Simulation summary

crystal, symmetry, case, method, remark, E_f [eV atom⁻¹]
Ba2CPNBr2, Cm, -, PET-OMat-S (machine-learned potential), -, -1.34
Sr3Ca3SeTeS4, C2, "SL with (m, n) = (2, 2)", DFT-HSE06, -, -2.18
barium zinc mercury oxide Ba2ZnHgO4, P21/m, "SL with (m, n) = (2, 2)", DFT-PBEsol, -, -1.84
In4HgSeTeS, Pm, 2 + 2 superlattice, DFT-PBEsol, -, -0.29
magnesium yttrium silicide Mg2YSi2, I4/mmm, -, DFT-PBEsol, -, -0.40
Nb2NiRu intermetallic, Pmmm, "SL with (m, n) = (3, 3)", DFT-r2SCAN, -, -0.17
Y2CrFeIn, Pmma, 2 + 2 superlattice, PET-OMat-S (machine-learned potential), -, -0.08
Ti6NbMoCu4 intermetallic, Pmmm, "SL with (m, n) = (2, 2)", PET-OMat-S (machine-learned potential), -, -0.06
hafnium zirconium germanide HfZrGe4, C2/m, "SL with (m, n) = (2, 2)", PET-MAD-S 1.6 (machine-learned potential), -, -0.55
GdRh3C, Pm-3m, -, MS-B86bl, doubtful: it includes the strain energy of another functional's geometry, -0.43
Sr2Zn2In4SnPb, P4mm, 1 + 1 superlattice, SCAN, doubtful: it includes the strain energy of another functional's geometry, -0.42
LaYPt4Ga4, P4mm, 1 + 1 superlattice, AM05, doubtful: it includes the strain energy of another functional's geometry, -0.94